Task: estimate the HISS result for a near-interface B–H complex (B on the Si site) in Si4O5N2/Si(001) (z = 1.1 Å into Si, with z = 0 at interface 1) (remark: one site in one model; shallow levels aren't counted).
Answer: stable charge across the gap of Si 0.00 e

Task: estimate the HISS result for Ga on Si's site near the interface of SiO2 on Si(001) (model 3) (d = 1.6 Å from interface 2 into a-SiO2, local coordination 4 × O) (remark: one site in one model; shallow levels aren't counted).
Answer: stable charge across the gap of Si -1 e

Task: estimate the DFT-r2SCAN result for an O-vacancy–F complex near the interface of Hf0.5Zr0.5O2 on SiO2 on Si(001) (0.1 Å into the amorphous SiO2 from interface 2, the first interface of SiO2 with Hf0.5Zr0.5O2) (remark: one site in one model; shallow levels aren't counted).
Answer: stable charge across the gap of Si 1 e

Q: What does DFT-r2SCAN give for an O vacancy near the interface of HfO2/SiO2 on Si(001) (model 2) (0.0 Å into the Si from interface 1, the upper (001) face of Si against SiO2) (remark: one site in one model; shallow levels aren't counted)?
A: The stable charge across the gap of Si is 0.00 e.

Q: What does TASK give for interstitial O near the HfO2/Si(001) interface (7.8 Å into the Si from interface 2, the lower (001) face of Si against HfO2, bonded to 2 Si at charge 0) (remark: one site in one model; shallow levels aren't counted)?
A: The stable charge across the gap of Si is 0.00 e.